Simulation summary

## amorphous InGaZnO4, O atom (bonded to 3 In and 1 Zn; 3.36 Å from the defect) at interstitial H (charge +1; as a hydroxyl; nearest metals Ga at 2.4 Å, Ga at 2.6 Å, In at 2.7 Å, In at 2.8 Å and In at 2.8 Å)
LAK on r2SCAN geometries results
remark: such values missed their lab check; a learned potential made the glass
oxygen-17 quadrupolar coupling C_Q: 3.42 MHz